{"formula": "InAlF4", "sg": "P4/mmm, no. 123", "xc": "LAK", "calculated smallest vertical gap minus band gap with the Lebeda–Aschebrock–Kümmel (LAK) functional [eV]": 0.10}
{"formula": "CsHSe", "sg": "P4/nmm, no. 129", "xc": "LAK", "calculated smallest vertical gap minus band gap with the Lebeda–Aschebrock–Kümmel (LAK) functional [eV]": 0.18}